Q: What does HSE give for Zn₂GeSiAs₄ (0 0 1) in #82 (top layer half a plane of ZnGe, then 2 As, from the bulk band edges)?
A: The electron affinity (EA) is 3.17 eV.

Task: estimate the HSE result for C₆H₈MnO₄ (1 1 -1) in #15 (top layer H, then H and MnHO, from the bulk band edges).
Answer: electron affinity (EA) 1.21 eV

Q: What does r²SCAN give for ScCuBaSe₃ (1 3 0) in #63 (top layer Cu, then Ba, from the bulk band edges)?
A: The electron affinity (EA) is 3.04 eV.

Task: estimate the HSE result for the (011) surface of montroydite (HgO) in Pnma (ending in O over 2 Hg, from the bulk band edges).
Answer: electron affinity (EA) 4.78 eV

Q: What does r²SCAN give for Sn₄AuK₃ (0 1 0) in #59 (top layer K, then Sn, from the bulk band edges)?
A: The electron affinity (EA) is 1.46 eV.

Q: What does HSE give for La₂Si₂O₇ (0 1 0) in #12 (top layer La, then 2 O, from the bulk band edges)?
A: The electron affinity (EA) is -0.54 eV.

Task: estimate the HSE result for the (011) surface of TlCuHfS3 in Cmcm (ending in Cu over S, from the bulk band edges).
Answer: electron affinity (EA) 3.91 eV

Q: What does HSE give for LiZr₂As₃O₁₂ (01-12) in #167 (top layer half a plane of Li, then O, from the bulk band edges)?
A: The electron affinity (EA) is 3.43 eV.

Q: What does r²SCAN give for t-ZrO₂ (1 0 0) (top layer ZrO₂, then ZrO₂, from the bulk band edges)?
A: The electron affinity (EA) is 1.38 eV.
Measurements on ZrO2 (phase not stated) find an electron affinity of 2.07 eV.

Q: What does HSE give for CoF₂ (1 0 1) in #136 (top layer F, then Co, from the bulk band edges)?
A: The electron affinity (EA) is 2.71 eV.

Q: What does r²SCAN give for RuInBa₂O₆ (10-10) in #164 (top layer BaO (out of Ba₂InRuO), then 2 O, BaInRu (out of Ba₂InRuO) and O, from the bulk band edges)?
A: The electron affinity (EA) is 2.49 eV.

Task: estimate the r²SCAN result for the (001) surface of CuAu2F8 in P21/c (ending in half a plane of Au2F6 over F, from the bulk band edges).
Answer: electron affinity (EA) 7.15 eV

Q: What does HSE give for the (101) surface of BaGe2P2 in P42mc (ending in Ba2Ge over BaP4, from the bulk band edges)?
A: The electron affinity (EA) is 2.54 eV.

Q: What does HSE give for EuCl₂ (0 1 1) in #62 (top layer Cl, then Cl and Eu, from the bulk band edges)?
A: The electron affinity (EA) is 2.22 eV.

Q: What does HSE give for the (11-20) surface of Ba2BiSbO6 in R-3 (ending in half a plane of O over O, from the bulk band edges)?
A: The electron affinity (EA) is 2.64 eV.

Task: estimate the r2SCAN+U result for Co₃AsO₈ (0 0 1) in #12 (top layer half a plane of As, then 3 O, from the bulk band edges).
Answer: electron affinity (EA) 5.34 eV

Q: What does r2SCAN+rVV10 give for NaRbS (1 0 0) in #129 (top layer NaRbS, then NaRbS, from the bulk band edges)?
A: The electron affinity (EA) is 1.02 eV.

Task: estimate the r2SCAN+rVV10 result for the (101) surface of C11H18CdO10 in P-1 (ending in H (out of CdC11H5O5) over half a plane of H, O, 2 H, 2 H, half a plane of H, 2 O, CdC11H4O5 (out of CdC11H5O5) and 3 H, from the bulk band edges).
Answer: electron affinity (EA) 1.37 eV

Q: What does r²SCAN give for double perovskite NbGdBa₂O₆ (0 0 1) in #87 (top layer GdNbO₄, then O, from the bulk band edges)?
A: The electron affinity (EA) is 1.92 eV.

Q: What does r²SCAN give for SrHfB₂O₆ (10-14) in #148 (top layer O, then O and SrHfB₂O₂, from the bulk band edges)?
A: The electron affinity (EA) is 1.13 eV.

Q: What does r2SCAN+rVV10 give for AlInAu₂Te₄ (1 0 2) in #82 (top layer Au₂InAlTe₃, then Te, from the bulk band edges)?
A: The electron affinity (EA) is 4.80 eV.

Task: estimate the HSE result for SrGe₇P₁₂ (11-20) in #148 (top layer P, then P and SrGe, from the bulk band edges).
Answer: electron affinity (EA) 3.75 eV

Q: What does HSE give for BeZn₄S₅ (0 0 1) in #119 (top layer half a plane of Be, then S, from the bulk band edges)?
A: The electron affinity (EA) is 2.80 eV.

Task: estimate the r²SCAN result for the (10-10) surface of Ba3P6O6N8 in P-3 (ending in P over O, from the bulk band edges).
Answer: electron affinity (EA) 0.01 eV